Simulation summary

- amorphous InGaZnO4 (cooled at 270 K/ps), Zn atom (neighbours O at 1.92, 1.95, 2.07 and 2.13 Å; nearest metal Zn at 2.71 Å), defect-free, quenched sample 3: LAK ΔSCF on r2SCAN geometries (remark: not checked against measurements; a learned potential made the glass) Zn 2p chemical shift in binding energy, referenced to the average of all Zn sites in the defect-free film 0.27 eV
- a stack of α-In2Se3 (fourfold side up), α-In2Se3 (fourfold side down) and α-In2Se3 (fourfold side down) (bottom to top) in AcBbA BcCaB CaAbC stacking, sites lettered from the bottom, anions in capitals: optB86b-vdW (remark: not checked against measurements; rough, as the gap is nearly or fully closed) difference in mean electrostatic potential at the atomic sites (layer 2 minus layer 1, counted from the bottom) 151.5 mV, difference in mean electrostatic potential at the atomic sites (layer 3 minus layer 2, counted from the bottom) -805.7 mV
- alpha-quartz SiO2 (P3221), Hf on Si's site, charge 0: DFT-r2SCAN q_Bader(O) for one atom 3.9 Å from the defect center -1.61 e
- YSi (yttrium monosilicide) (Cmcm), substitutional Si on the Y sublattice paired with a single Y vacancy: RPBE (remark: the same calculation in r2SCAN missed its lab check on diffusion in compounds; a lower path may exist) migration barrier along c 1.50 eV, activation energy for diffusion along c (formation + migration), stoichiometric crystal at 300 °C 5.66 eV, migration barrier along the c axis relative to the lowest metastable state on the path 1.38 eV
- amorphous In-Ga-Zn oxide (In:Ga:Zn = 1:2:1), In atom (with a share of the trapped electrons; neighbours O at 2.12, 2.16, 2.18 and 2.46 Å; nearest metal Ga at 2.67 Å; 1.44 Å from the defect) at an O vacancy (charge 0; the missing O was bonded to 1 In, 2 Ga and 1 Zn; nearest metals In at 1.4 Å, Ga at 1.8 Å, Zn at 2.5 Å, Ga at 2.5 Å and Ga at 3.5 Å): HSE06 ΔSCF on r2SCAN geometries (remark: not checked against measurements; a learned potential made the glass) In 3d chemical shift in binding energy, referenced to the average of all In sites in the defect-free film -0.12 eV
- aqueous-phase ligand exchange [Fe(NO3)(H2O)5]²⁺ + NO3⁻ → [Fe(NO3)2(H2O)4]⁺ + H2O, ligand, in any protonation state: nitrate: r2SCAN-D4/SMD//B3LYP-D4 with no outer waters (remark: the same calculation in ωB97M-V/SMD missed its lab check; the method's mean absolute error on like measurements is 8.8 log units) log10 of the stability constant at 25 °C 2.5
- Si0.75Ge0.25(001)/SiO2 heterostructure with the Si0.75Ge0.25 epitaxially strained to Si, Ge atom (bonded to 3 Si at 2.38 to 2.39 Å and 1 Ge at 2.42 Å; 3.7 Å from the defect's centre; 4.8 Å into the Si0.75Ge0.25 from the interface) at a Si vacancy (charge -1; spin moment 1 μB; 4.8 Å into the Si0.75Ge0.25 from the interface) in a stack: PBEsol ΔSCF on HSE06 geometries (remark: atoms' shifts narrowly missed their lab check; one small model of the interface; the alloy is an ordered stand-in; the mean of any spin-split line) Ge 2p chemical shift relative to the same atom in the absence of the defect -0.46 eV
- Cu(111) with adsorbed CH3CH2CH2: RPBE//rev-vdW-DF2 (remark: the same calculation in rev-vdW-DF2 missed its lab check) formation energy relative to CH4(g) and H2(g) 3.14 eV
- gas-phase reaction Mg(OH)2 → Mg(OH) + OH: a collision-limit estimate on ωB97M(2)//PBE0-D3(BJ) (remark: not checked against measurements) log10 of the upper limit to the high-pressure-limit rate constant (s⁻¹) at 200 °C -31.4, log10 of the upper limit to the high-pressure-limit rate constant (s⁻¹) at 300 °C -23.0, log10 of the upper limit to the high-pressure-limit rate constant (s⁻¹) at 400 °C -17.1
- a-InZnO (In:Zn = 1:5), Zn atom (bonded to 4 O at 1.91 to 1.98 Å) (the higher in coupling of 2 such), melt-quench model no. 2, without defects: HSE06 on r2SCAN geometries (remark: such values missed their lab check; a learned potential made the glass) nuclear quadrupole coupling constant C_Q of ⁶⁷Zn 26.7 MHz
- the hcp Ru(0001) / 7 atomic planes of N-terminated rock-salt TiN(111) / fcc Rh(111) junction, listed from the bottom up, matched at 9:7:9 surface cells, strained by up to 1.4%, each crystal's close-packed rows turned from the last one's by 19° then 19°: PBEsol + Landauer transport (remark: the same calculation in r2SCAN missed its lab check on sharp joins of pure metals; an idealized interface) AR 1.94 fΩ m², mean electron reflectance for upward incidence from the lower Ru 76.2 %, 1 − T̄ for electrons incident from the upper Rh (T̄ = mean transmission probability) 81.4 %, area-normalised Landauer conductance, G/A 0.4070 ×10¹⁵ S/m²
- Cl_O in amorphous In-Ga-Zn-O (In:Ga:Zn = 2:1:1), charge -1, as a chloride ion, with two electrons trapped near it, with Cl bonded to Zn at 2.46 Å, In at 2.51 Å, Zn at 2.67 Å, In at 2.68 Å: DFT-r2SCAN (remark: a learned potential made the glass; in a larger cell the conduction band may take its electrons) highest local vibrational mode frequency of the defect (harmonic, frozen host) 264 cm^-1, Bader effective charge of that Cl -0.66 e